DFT results

According to LDA (VWN), a (10-10)-oriented slab of Ti2Sn (thickness ≈ 8 Å, Ga substituted for the outermost Sn) has a net magnetic moment of 0.0 μB/atom.
At the DFT-r2SCAN level, Li2MgRuO4 (space group P2/m) shows a largest spin moment on one atom of 1.262 μB.